* Be12Ti (space group C2/m), V_Be (q = 0) defect (10-fold site), Ti-rich environment, 26 atoms per supercell: PBEsol formation energy E_f 1.59 eV
* WMoC(11-20) surface (space group P3m1), 7.6 Å thick film: PET-MAD-S 1.6 (machine-learned potential) surface energy per unit area 3.38 J m⁻²
* HfTaTe4 (space group P2/m): r2SCAN+D3(BJ) mean atomic volume 28.6 Å³/atom
* Mg2GeSiN4 (space group I-4), V_Si (q = 0) defect, 40-atom supercell: PBEsol calculated max. energy gap near EF 2.203 eV, calculated E_gap (HOMO-LUMO) 0.216 eV
* W2MoReSe4S4, free-standing 2D crystal: PBE (remark: doubtful: it includes the strain energy of another functional's geometry) formation energy from the elements -0.57 eV atom⁻¹
* Hf2Ta3NbC6 (space group Pm), F substituting for C (site 2 of 6), 1 in 12: SevenNet-0 (machine-learned potential) substitutional energy -1.99 eV
* MgScGaO4 (space group R3m), (11-20) surface, 6.6 Å film: r²SCAN EA 2.32 eV
* orthorhombic Sb2S3, free-standing 2D crystal, thickness of 3 layers: PBE+D3(BJ) cleavage energy 0.58 J m⁻²